Formula, Space group, Functional, Result
Ba4NZn4, I4/mmm, r2SCAN, unsigned quadrupole coupling constant (QCC) of N 0.956 MHz; max. NQR freq. (N) 0.717 MHz
Cu2Mg3Ni, Cmmm, r2SCAN, unsigned quadrupole coupling constant (QCC) of Cu 3.58 MHz; max. NQR freq. (Cu) 1.79 MHz
BeTe2Zn, Pmn21, r²SCAN+rVV10, unsigned quadrupole coupling constant (QCC) of Be 0.044 MHz; max. NQR freq. (Be) 0.023 MHz
As2BaO8Zn2, R-3, r2SCAN, unsigned quadrupole coupling constant (QCC) of Zn 2.66 MHz; max. NQR freq. (Zn) 0.798 MHz; principal component of the electric field gradient at the arsenic site -6.77 ×10²¹ V/m²; asymmetry parameter η of the As EFG tensor 0.00; unsigned quadrupole coupling constant (QCC) of As 50.9 MHz; max. NQR freq. (As) 25.5 MHz